Computed values

Calculations on Ti₂LaKO₆ (Amm2) with LAK yield a calculated VBM–CBM gap of 2.51 eV.
With HSE06@PBE, we obtain for PtCdH₆ (R3̄) a calculated VBM–CBM gap of 1.69 eV.
With DFT-r2SCAN, we obtain for SnGeC₂O₈ (Cmm2) (same cell size and shape as SnGeSi₂O₈) a calculated VBM–CBM gap of 3.43 eV.
With DFT-PBE, we obtain for Ge₂N₂O (Cmc2₁) (+3% biaxial (001) strain at constant perpendicular cell length) a calculated VBM–CBM gap of 2.01 eV.
With DFT-PBEsol, we obtain for 3C-SiC (ε_biax = -2% in the (001) plane) a calculated VBM–CBM gap of 1.03 eV. Measurements on unstrained SiC (β (cubic, diamond-type), F-43m) find a band gap of 2.2 eV.
Calculations on WCaBa₂S₆ (I4/m) with vdW-DF2 yield a calculated VBM–CBM gap of 0.40 eV.
Calculations on Ag2As2SnS6 (P-3) with rev-vdW-DF2 (remark: doubtful: it relaxed to a cell whose proportions differ from the given one's by over 8%) yield a calculated VBM–CBM gap of 0.00 eV.
With HSE06@PBE, we obtain for BeK₄P₂ (R3̄m) a calculated VBM–CBM gap of 1.76 eV.